First-principles data

Q: What does r²SCAN+rVV10 with HSE06 band edges give for Ni₃S₂(01-12) [R32] on top of Cu₂SiSe₃(010) [Cc] (remark: this method failed a lab check: a barrier's change between two metals on one substrate)?
A: The Schottky barrier Φn is 0.69 eV and the Schottky barrier Φp is 0.72 eV.

Task: estimate the r²SCAN with HSE06 band edges result for Ni₂Ge deposited on 3C-SiC(100) (remark: this method failed its lab check).
Answer: Schottky barrier Φn 0.70 eV and Schottky barrier Φp 1.53 eV

Task: estimate the r²SCAN+rVV10 with HSE06 band edges result for Ir(100) [Fm-3m] on top of CdP₂(100) [Pna2₁] (remark: this method failed a lab check: a barrier's change between two metals on one substrate).
Answer: Schottky barrier Φn 1.09 eV and Schottky barrier Φp 1.03 eV

Task: estimate the r²SCAN+rVV10 with HSE06 band edges result for Ni₅Ge₃(100) [C2] on top of GaN(100) [F-43m] (remark: this method failed a lab check: a barrier's change between two metals on one substrate).
Answer: Schottky barrier Φn 1.00 eV and Schottky barrier Φp 2.00 eV

Q: What does r²SCAN+rVV10 with HSE06 band edges give for MoO₂(100) [P2₁/c] on top of GeO₂(10-10) [P3₁21] (remark: this method failed a lab check: a barrier's change between two metals on one substrate)?
A: The Schottky barrier Φn is 0.87 eV and the Schottky barrier Φp is 4.56 eV.

Task: estimate the r²SCAN+rVV10 with HSE06 band edges result for ML GeS in contact with NiTe₂ (remark: this method failed a lab check: a barrier's change between two contacts, against spectra).
Answer: Schottky barrier Φn 1.345 eV and Schottky barrier Φp 1.055 eV

Q: What does DFT-HSE06 give for N_Si at the A-type NiSi₂/Si(111) interface (1.95×10¹⁴/cm²) (remark: another sort of site lies lower; an idealized interface; the same calculation in r2SCAN failed its lab check)?
A: The n-type Schottky barrier ΦBn is 0.65 eV and the p-type SBH is 0.50 eV.

Q: What does r²SCAN with HSE06 band edges give for Ni₃B deposited on 6H-SiC(000-1) (remark: this method failed its lab check)?
A: The Schottky barrier Φn is 1.00 eV and the Schottky barrier Φp is 1.91 eV.

Task: estimate the r²SCAN+rVV10 with HSE06 band edges result for ML ZrS₃ in contact with Sb(01-12) (remark: this method failed a lab check: a barrier's change between two contacts, against spectra).
Answer: Schottky barrier Φn 0.121 eV and Schottky barrier Φp 1.903 eV

Task: estimate the r²SCAN with HSE06 band edges result for TaPd3 on GaP(110) (remark: this method failed its lab check).
Answer: Schottky barrier Φn 1.19 eV and Schottky barrier Φp 1.05 eV

Task: estimate the r²SCAN+rVV10 with HSE06 band edges result for Ag₃Sn(001) [Pmmn] on top of LaP(100) [Fm-3m] (remark: this method failed a lab check: a barrier's change between two metals on one substrate).
Answer: Schottky barrier Φn -0.37 eV and Schottky barrier Φp 0.44 eV

Task: estimate the r²SCAN+rVV10 with HSE06 band edges result for Ni₂Ge(100) [Pnma] on top of HfZrO₄(001) [P-1] [baddeleyite (001)] (remark: this method failed a lab check: a barrier's change between two metals on one substrate).
Answer: Schottky barrier Φn 1.15 eV and Schottky barrier Φp 4.22 eV

Q: What does r²SCAN+rVV10 with HSE06 band edges give for Fm-3m TaC(100) on P-3m1 MgCl2(0001) (remark: this method failed a lab check: a barrier's change between two metals on one substrate)?
A: The Schottky barrier Φn is 1.06 eV and the Schottky barrier Φp is 5.94 eV.

Q: What does r²SCAN+rVV10 with HSE06 band edges give for the rock salt-structured KBr(001)/Bi(0001) interface?
A: The Schottky barrier Φn is 2.76 eV.

Q: What does r²SCAN+rVV10 with HSE06 band edges give for Ta₂C(0001) [P-3m1] on top of RuGa₂(001) [Fddd] (remark: this method failed a lab check: a barrier's change between two metals on one substrate)?
A: The Schottky barrier Φn is 0.67 eV and the Schottky barrier Φp is -0.08 eV.

Q: What does r²SCAN with HSE06 band edges give for Ru₂Si deposited on ZnTe(110) (remark: this method failed a lab check: a barrier's change between two contacts on one III–V crystal; this method failed a lab check: a barrier's change between two nitrides or other such compounds on Si or Ge)?
A: The Schottky barrier Φn is 1.13 eV and the Schottky barrier Φp is 0.83 eV.